Simulation summary

Within r2SCAN+SOC, Ba2LuBiO6 (barium lutetium bismuth oxide) in R-3 is found to have a valence spin splitting of 0.00 meV, a valence spin splitting coefficient α of 0.00 eV Å, a conduction spin splitting of 0.00 meV and a conduction spin splitting coefficient α of 0.00 eV Å.
Nb3Fe8Pt intermetallic in P3m1 was studied in r2SCAN, where its site moments (Pt) equals 0.23 μB.
Within HSE06, BiCdFeO4 (bismuth cadmium iron oxide) in Cmcm is found to have a calculated least direct gap of 2.92 eV and a calculated band gap with spin-orbit coupling of 2.61 eV.
V2O3F in Cmcm was studied in r2SCAN+U, where its elastic constant (C44) equals 90.4 GPa, its elastic constant (C55) equals 91.1 GPa and its elastic constant (C66) equals 40.4 GPa.
Within r2SCAN, Mn2Ni intermetallic in Pnma is found to have a states at the Fermi level of 0.38 per eV per atom.
Within r2SCAN, K2HoNpO6 (potassium holmium neptunium oxide) in Fm-3m is found to have a formation energy of -2.89 eV/atom.
FeTi6N4 (iron titanium nitride) in Cmcm was studied in r2SCAN, where its volume equals 10.8 Å³/atom.
scheelite-type ScVO4 was studied in r2SCAN, where its elastic constant (C11) equals 311 GPa, its elastic constant (C12) equals 147 GPa, its elastic constant (C13) equals 111 GPa, its elastic constant (C33) equals 235 GPa, its elastic constant (C44) equals 47.1 GPa and its elastic constant (C66) equals 41.8 GPa.
CdGa2Te2Se2 in C2 was studied in r2SCAN+rVV10, where its electron effective mass equals 0.20 m_e.
NaLa2SbO6 in R-3 was studied in r2SCAN, where its nearest neighbours (Sb–O) equals 1.98 Å, its nearest neighbours (Na–O) equals 2.28 Å and its nearest neighbours (La–O) equals 2.37 Å.
Within r2SCAN shifted to the HSE06 gap+SOC, Fr2TlAsCl6 in Fm-3m is found to have a direct absorption at 589 nm of 3.9 per μm and an efficiency of an ideal solar cell 0.5 μm thick by direct absorption of 27.4 %.
Within r2SCAN+SOC, Rb3CuSe2 (rubidium copper selenide) in R-3c is found to have a valence spin splitting of 0.00 meV, a valence spin splitting coefficient α of 0.00 eV Å, a conduction spin splitting of 0.00 meV and a conduction spin splitting coefficient α of 0.00 eV Å.
Ca2Pd3Ga intermetallic in R-3m was studied in r2SCAN (remark: metallic, and in good metals electrons carry most of the heat), where its electronic thermal conductivity by Wiedemann Franz at 300 K equals 48 W/(m K), its bulk over shear modulus equals 2.58, its longitudinal sound speed equals 4.57 km/s, its transverse sound speed equals 2.31 km/s, its mean sound speed equals 2.59 km/s, its Debye temperature equals 290 K and its minimum lattice thermal conductivity equals 0.72 W/(m K).
Within r2SCAN, TiTa3V8 intermetallic in P3m1 is found to have a resistivity times mean free path along worst axis of 19.6 ×10⁻¹⁶ Ω m².
Na5HgF8 (sodium mercury fluoride) in I-4 was studied in r2SCAN, where its energy above hull equals 46 meV/atom, its cohesive energy equals 3.38 eV/atom, its density equals 4.63 g/cm³ and its formation energy with spin-orbit coupling equals -2.461 eV/atom.
TlTa(AsO4)2 in P-3m1 was studied in r2SCAN, where its nearest neighbours (As–O) equals 1.62 Å, its nearest neighbours (Ta–O) equals 1.96 Å and its nearest neighbours (Tl–O) equals 3.18 Å.
Within r2SCAN, VFe4Au intermetallic in F-43m is found to have a site moments (V) of -2.41 μB, a site moments (Fe) of 2.67 μB and a site moments (Au) of 0.07 μB.
Y2NiGeO6 in P2_1/c was studied in r2SCAN+U shifted to the HSE06 gap, where its refractive index at long wavelengths equals 1.99, its electronic permittivity equals 3.95, its refractive index at 589 nm equals 2.02, its birefringence at long wavelengths equals 0.030, its birefringence at 589 nm equals 0.032 and its Abbe number equals 47.
La4Sc intermetallic in R-3m was studied in r2SCAN, where its nearest neighbours (La–Sc) equals 3.52 Å and its nearest neighbours (La–La) equals 3.70 Å.
Ca3ZnO4 (calcium zinc oxide) in Pmn2_1 was studied in HSE06, where its calculated least direct gap equals 4.18 eV and its calculated band gap with spin-orbit coupling equals 3.98 eV.
Within r2SCAN+rVV10, KLi2LaCl6 (potassium lithium lanthanum chloride) in R3 is found to have a quadrupole coupling size (La) of 36.8 MHz and a highest NQR line (La) of 7.88 MHz.
Ca10(AsO4)6S in P-3 was studied in r2SCAN, where its distance to the next valence band equals 0.00 eV.
Within r2SCAN+U, LiZn2Mn3O8 (lithium zinc manganese oxide) in C2/m is found to have an electron density of states mass of 0.47 m_e, an effective density of conduction states at 300 K of 8.2e+18 per cm³, a distance to the next conduction band of its spin of 0.07 eV, a distance to the conduction bottom of the other spin of 0.86 eV, a hole mass of 1.9 m_e and a hole density of states mass of 1.3 m_e.
Within r2SCAN, LaY2Ag4Sn4 intermetallic in Immm is found to have an elastic constant (C11) of 127 GPa, an elastic constant (C12) of 56.6 GPa, an elastic constant (C13) of 47.6 GPa, an elastic constant (C22) of 123 GPa, an elastic constant (C23) of 50.9 GPa and an elastic constant (C33) of 139 GPa.
Within r2SCAN+rVV10 shifted to the HSE06 gap, Cs2MgBr4 (cesium magnesium bromide) in P2_1/m is found to have a refractive index at 589 nm (along b) of 1.70, a refractive index at 589 nm (nearly perpendicular to the bc plane) of 1.71 and a refractive index at 589 nm (at 5° from c) of 1.71.
HfTa4Nb intermetallic in P-3m1 was studied in r2SCAN, where its formation energy equals 0.08 eV/atom.
CoNi intermetallic in P4/nmm was studied in r2SCAN, where its width of hyperbolic range equals 0.00 eV and its mean interband ε2 from 800 to 2500 nm equals 41.
alpha-NbPd3 was studied in r2SCAN, where its interband ε2 (0.5 eV) equals 12, its interband ε2 (0.75 eV) equals 12, its interband ε2 (1 eV) equals 16, its interband ε2 (1.25 eV) equals 23, its interband ε2 (1.5 eV) equals 29 and its interband ε2 (2 eV) equals 28.
Within r2SCAN, CaYAgSe3 in P21/m is found to have a field gradient Vzz (Y) of -1.46 ×10²¹ V/m² and a field gradient's asymmetry (Y) of 0.75.
Within r2SCAN, Cr3B2 in P4/mbm is found to have a field gradient Vzz (B) of 0.23 ×10²¹ V/m², a field gradient's asymmetry (B) of 0.88, a quadrupole coupling size (B) of 0.227 MHz and a highest NQR line (B) of 0.127 MHz.
Within r2SCAN, Y3MgCu3 intermetallic in Cmcm is found to have an absorption of a small sphere in water (400 to 700 nm) of 32 μm²/μm³ and an absorption of a small sphere in water (700 to 1350 nm) of 4.3 μm²/μm³.
Within r2SCAN, CsK2(CO3)2 in C2/m is found to have a quadrupole coupling size (K) of 2.56 MHz, a highest NQR line (K) of 1.29 MHz, a field gradient Vzz (C) of 3.04 ×10²¹ V/m² and a field gradient's asymmetry (C) of 0.06.